Calculated properties

[HSE06 ΔSCF on r²SCAN geometries] amorphous-phase InGaZnO4, Ga atom (neighbours O at 1.87, 1.88, 1.90 and 1.95 Å; nearest metal In at 3.01 Å; 2.47 Å from the defect) at interstitial H (charge +1; as a hydroxyl; nearest metals Ga at 2.5 Å, In at 2.6 Å, In at 2.8 Å, Zn at 2.8 Å and Ga at 2.8 Å) (remark: not checked against measurements; a learned potential made the glass; without the cell's charged background, about 0.2 eV higher per unit of positive charge): ΔEB(Ga 2p) with respect to the pristine-film Ga average = 0.69 eV
[rev-vdW-DF2] (101) surface of α-cristobalite SiO2 with 4.9 Q³ silanols/nm², band of the Si-O stretch of OH bonded to Si (mixed with the motion of the slab's own bonds; the higher in wavenumber of 2 such; one mode per cell) at the reacting site after the step O-H* + HfCp(NMe2)3 → O-Hf(C5H5)(NMe2)2* + HNMe2, 1.6 nm² surface cell (remark: such values missed their lab check in r2SCAN+rVV10; the product may have lower forms): harmonic normal-mode frequency = 947 cm-1
[harmonic transition-state theory on rev-vdW-DF2] dissociation of adsorbed HCOOH into adsorbed CHOH and O on Ru(0001) at an EtCp precoverage of 1.9 nm⁻², supercell area of 1.59 nm² (remark: this method missed its lab check on clean surfaces' barriers; an adsorbed state may be short-lived): lg(k_rev/s⁻¹) at 300 °C, site-normalised, unit coverages = 2.3